the (40-43) twin boundary in WC-type TaN
functional: DFT (r2SCAN)
remark: not checked against measurements; a lower structure may exist
GB energy: 2.746 J/m²
area-normalized excess volume: 0.54 angstrom

the Σ11 (332)[1-10] symmetric tilt grain boundary in rock-salt HfN
functional: RPBE
remark: not checked against measurements; may depend on the cell's size
GB energy: 1.414 J/m²